First-principles data

an unsupported (001) nanosheet comprising 8 cationic layers of orthorhombic Pca21-ZrO2 (polar c axis, 2 H2O adsorbed on each surface per 27 Å² cell, surfaces labeled by the as-cut polarization) was studied in r2SCAN+rVV10 (remark: not checked against measurements; the film left that phase as it relaxed, and what it became depends on the search), where its layer-averaged bond length for cation layer 1 (layer 1 at the positive polar face) equals 2.138 Å, its layer-averaged bond length for cation layer 2 (layer 1 at the positive polar face) equals 2.131 Å, its layer-averaged bond length for cation layer 3 (layer 1 at the positive polar face) equals 2.128 Å, its layer-averaged bond length for cation layer 4 (layer 1 at the positive polar face) equals 2.127 Å, its layer-averaged bond length for cation layer 5 (layer 1 at the positive polar face) equals 2.127 Å and its layer-averaged bond length for cation layer 6 (layer 1 at the positive polar face) equals 2.127 Å. an unsupported (100) nanosheet comprising 4 cationic layers of orthorhombic Pca21-HfO2 (polar c axis, 2 O replaced with F (2 F per O) on each face of a 25 Å² surface cell) was studied in r2SCAN+rVV10 (remark: not checked against measurements), where its average nearest-neighbour bond length in cation plane 1 counted inwards from the surface (mean of upper and lower faces) equals 2.080 Å and its average nearest-neighbour bond length in cation plane 2 counted inwards from the surface (mean of upper and lower faces) equals 2.134 Å. Within r2SCAN+rVV10, an unsupported (110) nanosheet comprising 8 cationic layers of orthorhombic Pca21-Hf0.5Zr0.5O2 (polar axis [001], Hf planes alternating with Zr planes, O → 2 F substitution at a coverage of 2 per 37 Å² on each surface) (remark: not checked against measurements) is found to have an average nearest-neighbour bond length in cation plane 1 counted inwards from the surface (mean of upper and lower faces) of 2.053 Å, an average nearest-neighbour bond length in cation plane 2 counted inwards from the surface (mean of upper and lower faces) of 2.120 Å, an average nearest-neighbour bond length in cation plane 3 counted inwards from the surface (mean of upper and lower faces) of 2.134 Å and an average nearest-neighbour bond length in cation plane 4 counted inwards from the surface (mean of upper and lower faces) of 2.134 Å.